Simulation summary

crystal, symmetry, system, method, remark, result, observed
rock-salt thallium(I) bromide, -, -, AM05, -, "calculated direct gap E_g,dir 1.955 eV", "TlBr (CsCl structure, Pm-3m): smallest direct gap = 3.02 eV (4.2 K, X6+ to X6-)"
GeSi, #156, -, PET-OMat-S (machine-learned potential), -, modulus of rigidity (Hill average) 52.24 GPa; Hill Young's modulus E_H 126.1 GPa; c11 148.8 GPa; c12 37.32 GPa; c13 28.70 GPa; c33 157.5 GPa, -
Mo₇Ta, #12, -, MACE-MPA-0 (machine-learned potential), -, lowest optical-branch frequency at the BZ center (negative for an imaginary mode) 146.3 cm-1, -
MoSe3, P21/m, -, DFT (LDA), -, calculated band-gap energy 0.00 eV, -
Al₅N₆Sc, #156, -, PET-MAD-S 1.6 (machine-learned potential), -, bulk modulus K 184 GPa, -
orthorhombic perovskite sodium tantalum oxide, #62, -, DFT-PBE, -, maximum first-shell Ta–neighbour separation r_max 1.998 angstrom, -
AgGaSeTe, #8, -, rev-vdW-DF2, -, calculated density 6.916 g cm⁻³; ⟨d_NN⟩ 2.680 angstrom; length of lattice vector a 11.92 angstrom; b lattice parameter 3.963 angstrom; lattice parameter c 4.114 angstrom; conventional unit cell angle β 108.4 degrees, -
HfS₃Se₇Ti₄, #156, "+2.4% biaxial strain in the (0001) plane, other dimensions held", r2SCAN+D3(BJ), -, ⟨d_NN⟩ 2.540 angstrom; minimum distance from Ti to its nearest neighbors 2.446 angstrom; maximum first-shell Ti–neighbour separation r_max 2.597 angstrom, -
AsCrS₄, -, "2D slab, +2.25% biaxial strain in its plane", DFT-PBE, not the ground state, largest local spin magnetic moment μ_spin 3.171 μB, -
GeSSe, P1, -, optB88-vdW, -, "calculated direct gap E_g,dir 1.928 eV", -
GeSi₅W₃, #42, -1% uniaxial strain along [001], DFT-r2SCAN, -, length of lattice vector a 4.582 angstrom; b lattice parameter 13.74 angstrom; lattice parameter c 7.784 angstrom; calculated density 10.36 g cm⁻³; ⟨d_NN⟩ 2.572 angstrom; minimum distance from Si to its nearest neighbors 2.559 angstrom, -
Ba₂InSe₅Y, #36, -, DFT-PBE, -, electron band mass 0.22 m_e, -
LaO₆Y₃, #8, +0.8% uniaxial strain along [001], DFT-PBEsol, -, maximum first-shell La–neighbour separation r_max 2.779 angstrom; average lateral strain -0.331 %, -
Ni₂Pd, #71, "+1.5% uniaxial strain along [001], other dimensions held", AM05, -, calculated band-gap energy 0.00 eV, -
MoNbS₈Sn₂, #25, -, PBE+D3(BJ), -, cell volume per atom 20.4 Å³/atom, -
AgMg₁₄Sb, #187, "+2% uniaxial strain along [0001], other dimensions held", TPSS, -, density of states within about 0.4 eV of the Fermi energy 0.387 states/eV per atom, -